{"formula": "Ti₂Pd₃", "sg": "Cmcm", "xc": "r²SCAN", "temperature coefficient of resistivity at 300 K [% per K]": 0.35, "electrical resistivity at 77 K [μΩ-cm]": 9.0, "300 K resistivity of a 8 nm line along the most conductive of the three axes [μΩ-cm]": 64, "electronic mean free path λ at T = 300 K weighted by contribution to the current [nm]": 4.3, "Drude relaxation time at 300 K [fs]": 11, "electronic contribution to the thermal conductivity at 300 K (Wiedemann–Franz law) [W/m·K]": 15}
{"formula": "Nb₅Al₂C₃", "sg": "R3̄m", "xc": "r²SCAN", "temperature coefficient of resistivity at 300 K [% per K]": 0.44, "electrical resistivity at 77 K [μΩ-cm]": 2.7, "300 K resistivity of a 8 nm line along the most conductive of the three axes [μΩ-cm]": 34, "electronic mean free path λ at T = 300 K weighted by contribution to the current [nm]": 8.7, "Drude relaxation time at 300 K [fs]": 15, "electronic contribution to the thermal conductivity at 300 K (Wiedemann–Franz law) [W/m·K]": 25}